Calculated properties

ωB97M-V/C-PCM//B3LYP-D4 gives the aqueous cleavage of the Si-H bond of Si(OSiH3)3-H (a cluster model of silicon's native oxide) by water (3 further explicit waters, in pure water, associative path) (remark: this method missed its lab check) a ΔG of the reactant complex vs. separated reactants (25 °C) of 31.4 kJ mol⁻¹, a free energy of TS1 with respect to the isolated reactants at 25 °C (Si–O formation with 2 H transfers) of 98.7 kJ mol⁻¹, a relative Gibbs energy of the intermediate adduct (25 °C, separated reactants taken as zero) of 88.6 kJ mol⁻¹, a free energy of the second transition state (Si–H bond breaking and hydrogen transfer) with respect to the isolated reactants at 25 °C of 117.7 kJ mol⁻¹ and a relative Gibbs energy of the post-reaction complex (25 °C, separated reactants as zero) of -68.2 kJ mol⁻¹.
ωB97M-V/SMD//B3LYP-D4 predicts that the aqueous oxidation of the Si-Si bond of SiF2-Si on an edge of a ten-atom cage cut from silicon and capped with H, as on a (100) face (a cluster model of silicon) by peracetic acid (3 further explicit waters, etchant at 1 mol/L, multistep oxidation) (remark: this method missed its lab check) has a ΔG of the reactant complex vs. separated reactants (25 °C) of 19.6 kJ mol⁻¹, a Gibbs free energy difference ΔG at 25 °C of transition state 1 (Si-O formation accompanied by H transfer) with respect to the sum of the isolated reactants of 32.5 kJ mol⁻¹, a relative Gibbs energy of the intermediate adduct (25 °C, separated reactants taken as zero) of 27.3 kJ mol⁻¹, a relative Gibbs energy of TS2 at 25 °C (forming Si-O, breaking Si-Si and O-O, transferring H, separated reactants = 0) of 50.5 kJ mol⁻¹ and a relative Gibbs energy of the post-reaction complex (25 °C, separated reactants as zero) of -504.2 kJ mol⁻¹.
LC-ωPBE-D3(BJ)/SMD//B3LYP-D4 predicts that the aqueous cleavage of the Si-O bond of Si(CH2NH2)(OH)2-OSiH3 (a cluster model of a low-k film or a silane's monolayer) by HF2⁻ (3 further explicit waters, etchant at 1 mol/L, associative path) (remark: this method missed its lab check) has a ΔG of the reactant complex vs. separated reactants (25 °C) of -33.8 kJ mol⁻¹, an activation free energy from the separated reactants to the first transition state (Si–F bond formation) at 25 °C of -15.6 kJ mol⁻¹, a relative Gibbs energy of the intermediate adduct (25 °C, separated reactants taken as zero) of -37.8 kJ mol⁻¹, a relative free energy of TS2 at 25 °C (Si-O cleavage, separated reactants taken as zero) of 12.2 kJ mol⁻¹ and a relative Gibbs energy of the post-reaction complex (25 °C, separated reactants as zero) of -14.1 kJ mol⁻¹.
ωB97M-V/C-PCM//B3LYP-D4 predicts that the wet-etch step in which aqueous OH⁻ breaks the Si-Ge bond of the SiGe cluster model SiH2(OH)-Ge(GeH3)3 (3 further explicit waters, etchant at 1 mol/L, associative path) (remark: this method missed its lab check) has a ΔG of the reactant complex vs. separated reactants (25 °C) of -12.2 kJ mol⁻¹, an activation free energy from the separated reactants to the first transition state (Si–O bond formation) at 25 °C of 39.3 kJ mol⁻¹, a Gibbs energy change from the separated reactants to the first intermediate (adduct) at 25 °C of 7.0 kJ mol⁻¹, a relative free energy of TS2 at 25 °C (Si-Ge cleavage, separated reactants taken as zero) of 14.1 kJ mol⁻¹, a Gibbs free energy of the second intermediate (bond cleaved, new group on the central atom) relative to the separated reactants at 25 °C of -70.2 kJ mol⁻¹ and a ΔG(TS3, H transfer) vs. separated reactants at 25 °C of -28.2 kJ mol⁻¹.